{"formula": "reduced-density amorphous InGaZnO4 (ρ = 5.53 g cm⁻³)", "case": "O atom (bonded to 1 In, 1 Ga and 1 Zn; 3.85 Å from the defect) at interstitial H (charge -1; as a hydroxyl; nearest metals Ga at 2.3 Å, Zn at 2.6 Å, In at 2.8 Å, In at 2.8 Å and Zn at 2.9 Å)", "xc": "r2SCAN", "remark": "not checked against measurements; a learned potential made the glass; it may ionize in a larger cell; metals trap two of the electrons, and in HSE06 such forms are almost never as stable as charge +1; includes a lasting rearrangement of the glass; without the cell's charged background, about 0.2 eV higher per unit of positive charge; with the core hole its sign may differ", "initial-state O 1s binding-energy shift (relative to its element's mean in the defect-free film) [eV]": -0.03, "initial-state O 1s binding-energy shift (relative to the same atom without the defect) [eV]": 0.12}
{"formula": "inward diffusion of N at the Si-terminated C54-TiSi2(111) surface", "case": "axes a < b < c, the most weakly bound atom of an adsorbed layer of 4.4 N atoms/nm² (3 per cell), with the others left on the surface, from its most stable site on the surface to that up to 2.15 Å deep", "xc": "rev-vdW-DF2", "remark": "not checked against measurements; the clean surface is partly reconstructed", "overall barrier (without zero-point energy) [eV]": 1.45, "zero-point correction to the barrier [eV]": -0.03, "rate prefactor (300 °C) [s⁻¹]": 6.9e+12}
{"formula": "amorphous HfO2 surface bearing 6.7 OH groups per nm²", "case": "tricarbonyl(trimethylenemethane)ruthenium adsorbed on a full inhibitor layer of butylphosphonic acid (bound by BuPO3H2 + OH* → PC4H10O3* + H2O; 3.3 per nm²), 1.19 nm² cell, gas at 10 Pa", "xc": "transition-state theory on ωB97M-V//r2SCAN+rVV10", "remark": "not checked against measurements; one patch of a glass that a learned potential made; with estimated vibrations", "log10 of the equilibrium fractional coverage by the intact molecule, ignoring reactions (250 °C)": -8.3}
{"formula": "amorphous In-Ga-Zn oxide (In:Ga:Zn = 5:1:3)", "case": "O atom (bonded to 2 In, 1 Ga and 1 Zn at 2.02 to 2.40 Å), defect-free, quenched sample 4", "xc": "HSE06 on r2SCAN geometries", "remark": "such values missed their lab check; a learned potential made the glass", "quadrupole coupling C_Q of ¹⁷O [MHz]": 4.94}
{"formula": "ion-pair production in the gas phase (e + ZrFCl2 → ZrCl2⁺ + F⁻ + e)", "xc": "r2SCAN-D4//ωB97X-D3(BJ)", "remark": "not checked against measurements", "thermochemical threshold energy at 0 K [eV]": 10.74}
{"formula": "c-Si", "case": "Zn-H pair (Zn_{Si}–H_{i}), charge -1, Cs symmetry", "xc": "RPBE at r2SCAN's lattice", "bond length H-Si (at the defect, 64-site cell, one k-point) [Å]": 1.525}
{"formula": "Zn-doped (11-22)[1-100] symmetric tilt grain boundary in hcp Ru", "case": "substituting for Ru, 1.06 solute atoms per nm²", "xc": "PBEsol + Landauer transport", "remark": "the same calculation in r2SCAN missed its lab check on pure metals' clean boundaries; may not be converged", "specific resistance added to the clean boundary's [fΩ m²]": 0.084, "specific resistance [fΩ m²]": 0.478, "mean electron reflection probability [%]": 44.4, "Landauer conductance per area [×10¹⁵ S/m²]": 0.9298}
{"formula": "the Σ3 (441)/(225)[1-10] asymmetric tilt grain boundary in bcc Mo", "xc": "RPBE", "remark": "the same calculation in r2SCAN missed its lab check", "grain boundary energy [J/m²]": 1.677}
{"formula": "TiO2 (anatase)", "case": "(101) film at +2% biaxial strain, space group C2/m, the ideal anatase cell's axes", "xc": "LDA", "remark": "the same calculation in PBEsol on the r2SCAN+rVV10 structure missed its lab check", "optical permittivity along a": 7.07, "optical permittivity along b": 6.69, "optical permittivity along c": 6.30}
{"formula": "H-terminated Si0.5Ge0.5(100)-(2×1) (one H per dimer atom)", "case": "reaction Si2H6 → SiH2(SiH3)* + H* (opening one of the surface's Si-Ge bonds), 1.22 nm² cell", "xc": "rev-vdW-DF2//r2SCAN+rVV10", "remark": "not checked against measurements; one random arrangement of the alloy", "reaction energy (from the separated reactants to the adsorbed products) [eV]": -0.37}
{"formula": "an isolated pair of neutral Li and Re atoms", "case": "lowest electronic state found, classical scattering by the repulsive part of the potential, Re striking Li at rest, by laboratory energy", "xc": "scalar-relativistic r2SCAN", "remark": "not checked against measurements", "nuclear stopping cross section (at 2783 eV) [eV Å²]": 402, "nuclear stopping cross section (at 8349 eV) [eV Å²]": 659, "nuclear stopping cross section (at 27831 eV) [eV Å²]": 1000, "nuclear stopping cross section (at 83493 eV) [eV Å²]": 1270}
{"formula": "tetragonal P42/nmc HfO2 with Y and Nb substituting 6.25% and 6.25% of the cations, respectively", "case": "stress-free, one quasi-random Hf28Y2Nb2O64 cell", "xc": "r2SCAN+rVV10", "remark": "this method missed its lab check", "energy relative to the polar Pca21 phase [meV per formula unit]": 51.5}
{"formula": "CH2OH(ads) → CH2(ads) + OH(ads) on δ-Ni2Si(100) with Ni termination, axes b < a < c", "xc": "rev-vdW-DF2", "remark": "this method missed its lab check", "activation barrier from the adsorbed reactant [eV]": 0.56}
{"formula": "an isolated pair of neutral Se and Pd atoms", "case": "lowest electronic state found, spin-unrestricted", "xc": "scalar-relativistic r2SCAN", "net number of unpaired spins (0.9 Å apart)": 0.00, "net number of unpaired spins (1 Å apart)": 2, "net number of unpaired spins (1.1 Å apart)": 2, "net number of unpaired spins (1.2 Å apart)": 2, "net number of unpaired spins (1.3 Å apart)": 2, "net number of unpaired spins (1.4 Å apart)": 2}
{"formula": "amorphous In-Ga oxide (In:Ga = 1:1)", "case": "Ga atom (bonded to 5 O at 1.83 to 2.22 Å), defect-free, quenched sample 2", "xc": "LAK on r2SCAN geometries", "remark": "such values missed their lab check; a learned potential made the glass", "quadrupole coupling C_Q of ⁷¹Ga [MHz]": 15.5}
{"formula": "amorphous In-Zn-O with In:Zn = 5:1", "case": "In atom (with a share of the trapped electrons; neighbours O at 2.13, 2.28 and 2.31 Å; nearest metal In at 3.19 Å; 3.54 Å from the defect) at interstitial H (charge -1; as a hydroxyl; nearest metals Zn at 2.4 Å, Zn at 2.5 Å, In at 2.7 Å, In at 2.7 Å and In at 3.5 Å)", "xc": "HSE06 on r2SCAN geometries", "remark": "such values missed their lab check, which had only other elements; a learned potential made the glass; it may ionize in a larger cell; metals trap two of the electrons, and in HSE06 such forms are almost never as stable as charge +1; includes a lasting rearrangement of the glass", "quadrupole coupling C_Q of ¹¹⁵In [MHz]": -318, "field-gradient asymmetry η": 0.42}